According to DD-PBE0 on HSE06 geometries, the V_B-Si_B complex in BN (F-43m, cubic) (charge +1, spin 3/2, about Cs symmetry, nucleus: B with 4 N at 1.53 to 1.58 Å, 3.1 Å from the atom with the most spin, mean of 4 alike) has an isotropic hyperfine parameter a for ¹¹B of -6.59 MHz, a ¹¹B anisotropic hyperfine constant b (A∥ = a + 2b) of 1.06 MHz, an e²qQ/h for ¹¹B of 0.26 MHz and a Voronoi atomic spin population ρ of -0.005 electrons.